First-principles data

Crystal, Case, Theory, Remark, "E_seg at the most favorable segregation site, relative to a substitutional site in bulk Ir (negative if bound) [eV]"
Cl at the Σ5 symmetric tilt grain boundary on the (310) plane with [001] tilt axis in fcc Ir, one solute atom per 0.94 nm², PBEsol, the same calculation in r2SCAN missed its lab check, -2.13